DFT results

rev-vdW-DF2//r2SCAN+rVV10 predicts that the reaction H(g) → H(surface) on initially bare Al(111), after adsorbing 29.0 H per nm² (0.83 nm² cell) (remark: r2SCAN+rVV10 missed its lab check; a rebuilt layer, which a real surface needn't reach) has a mean energy change of the reaction on going from zero to this coverage of -2.38 eV.

PBEsol ΔSCF on r2SCAN+rVV10 geometries gives a C atom (in a molecule with no bond to the surface; bonded to N and 2 C; C-N 1.38 Å, C-C 1.40 to 1.41 Å) of intact adsorbed benzotriazole on amorphous SiO2 surface with Si-CH3 species at an areal density of 4.1 nm⁻² (coverage 0.69 per nm²) (remark: its lab check passed, but had no case like this; one small patch, and a learned potential made the glass) a C 1s core-level binding energy (CLBE, from the surface's pre-adsorption vacuum level, aligned to one measured peak) of 290.03 eV.

ωB97M-V without VV10//ωB97X-D3(BJ) gives gaseous TiF4(C2H4) (name: (ethylene)tetrafluorotitanium) a μ of 2.19 D.

rev-vdW-DF2//r2SCAN+rVV10 predicts that HF-adsorbed a-InGaZnO4 (6.0 HF/nm², initially bare surface) (1.16 nm² cell) (remark: a rebuilt layer, which a real surface needn't reach; one patch of a glass that a learned potential made) has an E_vac(modified) − E_vac(unmodified), each relative to the potential deep in the slab of -0.80 eV.

r2SCAN+rVV10 predicts that a freestanding (110)-oriented cubic fluorite CeO2 (Fm-3m) film 8 cation layers thick (with 1 × (O replaced by 2 F) on each face per 42 Å² cell) (remark: not checked against measurements) has a mean d(cation–F) for 1-coordinate F at the surface of 2.06 angstrom, a Bader charge averaged over surface F atoms with 1 cation–F bond of -0.66 e, a ⟨M–F⟩ bond length of 3-coordinated surface F atoms of 2.47 angstrom, an average q_Bader of surface F bound to 3 cations of -0.77 e, a ⟨M–O⟩ bond length of 3-coordinated surface O atoms of 2.27 angstrom and an average q_Bader of surface O bound to 3 cations of -1.13 e.

TASK on r2SCAN geometries gives 3C-SiC (F-43m) with P on 0.926% of the Si sites (4.5×10²⁰ cm⁻³) (periodic array of neutral dopants, at the undoped r2SCAN lattice, no spin-orbit coupling) (remark: not checked against measurements) a folding-corrected band slope dE/dk at the Fermi surface relative to the undoped band's of 1, an unfolded-band spectral weight at k_F of 98 %, a relative P weight in the band's Fermi-surface states of 1.9 % and a replaced-atom character of the undoped band at the Fermi surface of 0.6 %.

harmonic transition-state theory on rev-vdW-DF2 predicts that the carbon-depositing step CCC* → C2* + C* on mixed cobalt/silicon-terminated CoSi(100) (remark: this method missed its lab check on barriers) has a log10 k_fwd (s⁻¹) at 200 °C of -0.1, a log10 k_fwd (s⁻¹) at 300 °C of 2.2 and a log10 k_fwd (s⁻¹) at 400 °C of 3.8.

rev-vdW-DF2 gives SiN(C(CH3)(NCH3))(CH3)* + H* formation from SiHN(C(CH3)(NCH3))(CH3)* on (100)-oriented, nickel-terminated δ-Ni2Si (axes chosen so that b < a < c) (remark: this method missed its lab check; the surface itself rearranges) a barrier height from the adsorbed reactant to the transition state of 0.12 eV.

ωB97M-V//ωB97X-D3(BJ) gives the gas-phase dissociative ionization e⁻ + HfCl3(acac) → HfCl2(acac)⁺ + Cl + 2 e⁻ (acac: acetylacetonato) (remark: not checked against measurements) a 0 K thermochemical threshold energy of 10.43 eV.

ωB97M(2)//PBE0-D3(BJ) gives the gas-phase reaction MoOCl3 → MoCl3 + O (remark: not checked against measurements) a bond-breaking enthalpy at 298 K of 612.1 kJ/mol.

harmonic transition-state theory on rev-vdW-DF2 predicts that the reaction WCl5* + BH2* → WCl4* + BH2Cl* on W(110) (remark: this method missed its lab check on barriers; only an estimate, as no saddle converged) has a log10 of the forward rate coefficient in s⁻¹ per surface site at 200 °C, for unit coverages of the reactants of 9.6, a log10 of the forward rate coefficient in s⁻¹ per surface site at 300 °C, for unit coverages of the reactants of 9.9, a log10 of the forward rate coefficient in s⁻¹ per surface site at 400 °C, for unit coverages of the reactants of 10.1 and a log10 of the reverse reaction rate per site in s⁻¹ at unit coverages and 300 °C of 10.5.

r2SCAN+rVV10 on rev-vdW-DF2 geometries predicts that an ordered monolayer of the thiol C7H8S (R-SH → RS* + ½ H2, R = benzyl) on pristine Cu(111) (remark: not checked against measurements; without the metal adatoms that real thiolates bind; a small difference, which magnifies errors) has a differential reaction energy per molecule from 3.64 to 4.55 molecules/nm² (negative = favorable) of -1.7 eV and a differential reaction energy per molecule from 4.55 to 5.21 molecules/nm² (negative = favorable) of 0.5 eV.